the interface of Al0.1875Ga0.8125As0.75P0.25 with GaAs, coherently strained to (110)-oriented GaAs was studied in HSE06 with spin–orbit coupling, where its electron barrier from the first layer into the second equals -0.195 eV, its hole barrier from the first layer into the second equals -0.193 eV, its theoretical first layer's gap equals 1.692 eV and its theoretical second layer's gap equals 1.304 eV.
the interface of KNbO3 with PbZr0.75Ti0.25O3, coherently strained to (001)-oriented YLuO3 was studied in a dielectric-dependent hybrid with spin–orbit coupling (remark: this method failed a lab check: barrier for electrons), where its electron barrier from the first layer into the second equals 1.108 eV.
the interface of LaYO3 with Ba0.5Pb0.5HfO3, coherently strained to (001)-oriented Ba0.5Pb0.5HfO3 was studied in a dielectric-dependent hybrid with spin–orbit coupling (remark: this method failed a lab check: barrier for electrons), where its electron barrier from the first layer into the second equals -2.155 eV.
the interface of Zn0.625Mg0.375Te with In0.1875Al0.8125Sb, coherently strained to (110)-oriented InP0.5625Sb0.4375 was studied in HSE06 with spin–orbit coupling (remark: this method failed a lab check: barrier for electrons), where its electron barrier from the first layer into the second equals -0.110 eV.
Within HSE06 with spin–orbit coupling, the interface of In0.1875Al0.8125N with In0.0625Al0.6875Ga0.25N, coherently strained to (10−10)-oriented GaN is found to have an electron barrier from the first layer into the second of 0.287 eV and a theoretical second layer's gap of 4.087 eV.
Within HSE06 with spin–orbit coupling, the interface of In0.625Al0.25Ga0.125P with AlAs, coherently strained to (001)-oriented GaAs is found to have an electron barrier from the first layer into the second of -0.127 eV, a hole barrier from the first layer into the second of -0.005 eV, a theoretical first layer's gap of 2.103 eV and a theoretical second layer's gap of 1.971 eV.
Within HSE06 with spin–orbit coupling, the interface of MgS0.4375Se0.5625 with ZnSe0.375Te0.625, coherently strained to (001)-oriented InP is found to have an electron barrier from the first layer into the second of -0.146 eV, a hole barrier from the first layer into the second of -1.727 eV, a theoretical first layer's gap of 3.729 eV and a theoretical second layer's gap of 1.857 eV.
Within HSE06 with spin–orbit coupling, the interface of Ge with AlAs0.25P0.75, coherently strained to (110)-oriented Ge (remark: this method failed a lab check: barrier for electrons) is found to have an electron barrier from the first layer into the second of -0.209 eV.
MgS0.9375Te0.0625/Zn0.8125Mg0.1875S0.6875Te0.3125 on GaAs(001) was studied in HSE06 with spin–orbit coupling, where its electron barrier from the first layer into the second equals -0.427 eV, its hole barrier from the first layer into the second equals -1.070 eV, its theoretical first layer's gap equals 3.631 eV and its theoretical second layer's gap equals 2.134 eV.
Within HSE06 with spin–orbit coupling, the interface of In0.625Ga0.375As0.6875P0.3125 with InP, coherently strained to (001)-oriented InP is found to have an electron barrier from the first layer into the second of 0.232 eV, a hole barrier from the first layer into the second of 0.342 eV, a theoretical first layer's gap of 0.810 eV and a theoretical second layer's gap of 1.384 eV.
the interface of Si0.96875Sn0.03125 with Ge, coherently strained to (110)-oriented Ge was studied in HSE06 with spin–orbit coupling, where its electron barrier from the first layer into the second equals 0.419 eV, its hole barrier from the first layer into the second equals -0.503 eV, its theoretical first layer's gap equals 0.800 eV and its theoretical second layer's gap equals 0.716 eV.
Si0.28125Ge0.71875/Si0.4375Ge0.5625 on Si0.875Sn0.125(001) was studied in HSE06 with spin–orbit coupling, where its electron barrier from the first layer into the second equals -0.146 eV, its hole barrier from the first layer into the second equals 0.142 eV, its theoretical first layer's gap equals 0.930 eV and its theoretical second layer's gap equals 0.926 eV.
Within HSE06 with spin–orbit coupling, the interface of AlAs0.4375P0.0625Sb0.5 with CdS0.9375Te0.0625, coherently strained to (110)-oriented InP (remark: this method failed a lab check: barrier for electrons) is found to have an electron barrier from the first layer into the second of -0.951 eV.
Hg0.625Cd0.375Te/Cd0.125Mg0.875Te on CdTe(001) was studied in HSE06 with spin–orbit coupling, where its electron barrier from the first layer into the second equals 1.570 eV, its hole barrier from the first layer into the second equals 0.860 eV, its theoretical first layer's gap equals 0.210 eV and its theoretical second layer's gap equals 2.640 eV.
SrZrO3/CaZr0.5Sn0.5O3 on KTaO3(001) was studied in a dielectric-dependent hybrid with spin–orbit coupling (remark: this method failed a lab check: barrier for electrons), where its electron barrier from the first layer into the second equals 0.595 eV.
In0.5Ga0.5As0.875Sb0.125/In0.625Al0.125Ga0.25As on AlP0.3125Sb0.6875(001) was studied in HSE06 with spin–orbit coupling, where its electron barrier from the first layer into the second equals 0.068 eV, its hole barrier from the first layer into the second equals 0.205 eV, its theoretical first layer's gap equals 0.409 eV and its theoretical second layer's gap equals 0.681 eV.